Calculated properties

beta-gallium monoselenide, isolated sheet, 3L / SevenNet-l3i5+D3(BJ) (machine-learned potential) / cleavage energy Ecl: 0.31 J/m²
GaAlPSb in P3m1, (11-20) surface, 8.2 Å film / DFT-LDA (remark: doubtful: it includes the strain energy of another functional's geometry) / surface formation energy: 0.57 J/m²
indium monoantimonide, (110) surface plane, 6.9 Å thick layer / vdW-DF-C09 / EA: 4.26 eV; vs experiment: electron affinity 4.59 eV (single crystal, (110) face, photoelectric threshold minus gap)
Mg2Zn3O5 in R3m / MACE-MPA-0+D3(BJ) (machine-learned potential) / enthalpy of formation: -2.07 eV per atom